Calculated properties

At the r2SCAN+rVV10 level, the reaction C(CH3)3* → H* + CH2C(CH3)2(g) (β-hydride elimination; the group's β H atom goes to a surface Ge atom that is two bonds from its site) at the two atoms of one dimer (Ge-C(CH3)3 and Ge-H) on otherwise clean Ge(001)-2×1 (2.56 nm² cell) (remark: not checked against measurements) shows a reaction barrier of 1.91 eV and a reverse reaction barrier relative to the adsorbed product state of 1.10 eV.

According to HSE06-D3(BJ)//r2SCAN+rVV10, the etch step (*Si)SiF3 → *SiF + SiF2(g) (SiF2 leaving; once the site has reacted with 2 F2; Ge in place of one of the site's Si neighbours) on mono-F-terminated Si(100)-(2×1) (one F bonded to each dimer atom) (1.18 nm² supercell) (remark: r2SCAN+rVV10 missed its lab check on barriers) has an activation energy E$_{a}$ of 2.29 eV, an E$_{TS}$ − E$_{intermediate}$ for the reverse step of 0.09 eV and an E$_{a}$,overall (largest rise from any state to a later one, incl. desorption) of 2.59 eV.

At the HSE06-D3(BJ)//r2SCAN+rVV10 with a ωB97M-V cluster correction level, the etch step (*O)2Si(OH)2 + H2O(g) → (*O)Si(OH)3 + *OH (H2O breaking the Si-O back bond, with a neighbouring group of the surface as the proton's relay; once the site has reacted with 1 H2O) on amorphous SiO2 with 4.1 OH per nm² (at the Si that starts bonded to O at 1.62, O at 1.63, O at 1.63 and O at 1.64 Å, whose 1.64 Å bond breaks, 1.45 nm² cell) (remark: r2SCAN+rVV10 missed its lab check on barriers; one patch of a glass that a learned potential made; one site of one small amorphous model; the surface is metastable, as it has a lower form) shows an activation energy from the adsorbed state of 2.36 eV, a transition-state energy relative to the separated reactants of 1.63 eV and a back-reaction barrier of 1.83 eV.

At the ωB97M-V//r2SCAN+rVV10 level, the reaction O-ZnEt* + N2O → O-Zn(OEt)* + N2 (oxidant's insertion; following O-H* + ZnEt2 → O-ZnEt* + C2H6; the grafted Zn is bonded to one O and one OH of the surface) on hydroxylated wurtzite ZnO(0001) with 5.6 bridging OH/nm² (1.08 nm² supercell) (remark: not checked against measurements; a structure isn't fully relaxed; the polar slab has an unscreened field) shows an activation energy from the adsorbed state of 2.01 eV, a transition-state energy relative to the separated reactants of 1.63 eV, a reverse reaction barrier relative to the adsorbed product state of 5.11 eV and an E$_{a}$,overall incl. desorption (largest energy increase from any state to a later one) of 2.01 eV.

At the ωB97M-V//r2SCAN+rVV10 level, the reaction AlCl3(g) → AlCl2* + Cl* (dissociative adsorption; AlCl2 goes to the N atom and Cl to the Ga atom) at two top atoms that surface each other across a trough (bare Ga and bare N) on clean GaN(10$\bar{1}$0) surface (1.32 nm² supercell) (remark: r2SCAN+rVV10 missed its lab check on barriers) shows an activation energy from the adsorbed state of 0.26 eV, a transition-state energy relative to the separated reactants of -3.28 eV and a reverse activation barrier with an intermediate as starting state of 0.17 eV.

At the PBE0-D3(BJ) on r2SCAN+rVV10 geometries level, the reaction Al-O + H2O → Al-OH + H-O of one molecule with one Al-O bond in amorphous Al2O3 (at one 1.95 Å bond picked as typical, with the attacked Al bonded to 5 O, and the leaving O to 3 Al at angles of 98° and 121° to the bond) (remark: barely checked against measurements; a learned potential made the glass; other bonds change too; probably about 0.2 eV too low, to judge by coupled cluster on molecules; the search is unsure in glasses with a metal; includes the molecule's move from another atom, where it may react more easily) shows a reaction barrier measured from the molecule's most stable state beside the bond of 2.20 eV.

At the r2SCAN+rVV10 level, the etch step (*N)2(*NH)SiH + H2O(g) → (*N)2SiH(OH)···*NH2 (H2O adding across the Si-N back bond (to *NH)) on β-Si$_{3}$N$_{4}$(0001) with surface group densities of 6.0 nm⁻² for NH$_{2}$ and 6.0 nm⁻² for NH (cell area 1.50 nm²) (remark: this method missed its lab check on barriers) shows an activation energy from the adsorbed state of 1.55 eV, a transition-state energy relative to the separated reactants of 1.09 eV and a back-reaction barrier of 0.66 eV.

According to HSE06-D3(BJ)//r2SCAN+rVV10, the reaction H* + H* → H2(g) (recombinative desorption) at facing atoms of two dimer rows (Ge-H and Ge-H) on otherwise clean Si(001)-2×1 (2.36 nm² cell) (remark: r2SCAN+rVV10 missed its lab check on barriers; a bare dimer is flat rather than buckled in some state; a state with two lone dangling bonds may have a lower, spin-polarized form) has a reaction barrier of 2.03 eV and a reverse reaction barrier relative to the adsorbed product state of 0.42 eV.

According to rev-vdW-DF2 on r2SCAN+rVV10 geometries, the reaction Si-O + H2 → Si-H + H-O of one molecule with one Si-O bond in CH$_{2}$-bridged OSG (SiCOH) with CH$_{2}$ at 25% of the bridging sites (modeled as Si$_{32}$C$_{16}$O$_{48}$H$_{32}$) (for the bond with the lowest-energy transition state found) (remark: barely checked against measurements; the glass is a bond-switching model; probably about 0.2 eV too low, to judge by coupled cluster on molecules) has a reaction barrier measured from the molecule's most stable state beside the bond of 2.24 eV.

At the RPBE//r2SCAN+rVV10 level, the reaction CoCp(CO)2 → Co(CO)2* + C5H5* (CoCp(CO)2 = dicarbonyl(cyclopentadienyl)cobalt) on bare TiN(100) (1.16 nm² cell) (remark: r2SCAN+rVV10 missed its lab check on barriers; a higher saddle may lie on the way; a lower path may exist; the adsorbed molecule has a nearly broken bond; the saddle may be that of another motion) shows an activation barrier from the adsorbed state of 1.31 eV.